Computed values

Formula & Space group & Theory & Calculated energy band gap [eV] \\
\hline
KGdBeS3 & Cmcm & HSE06 & 3.54 \\
Mg$_{2}$Rh$_{2}$B & Cmmm, #65 & r2SCAN & 0.00 \\
NbZnGa2 & P4/mmm & r2SCAN & 0.00 \\
Nb4InB2P & P-6m2 & r2SCAN & 0.00 \\
Ba2RuF8 & C2/m & HSE06 & 2.84 \\
KLiCeSe$_{3}$ & P2$_{1}$/m, #11 & HSE06 & 1.83 \\
YbFeRhGe$_{2}$ & I-4m2, #119 & r2SCAN & 0.00 \\
La21Mn8C12Bi7 & Fm-3m & r2SCAN & 0.00 \\
P2Se & P21/m & HSE06 & 0.64 \\
Rb$_{2}$PbBr$_{3}$Cl & Immm, #71 & HSE06 & 2.87 \\
Na$_{2}$WO$_{2}$F$_{4}$ & Pbcn, #60 & HSE06 & 5.84 \\
Sr$_{2}$Y$_{4}$Cu$_{2}$Fe$_{2}$O$_{13}$ & C2/c, #15 & HSE06 & 2.93 \\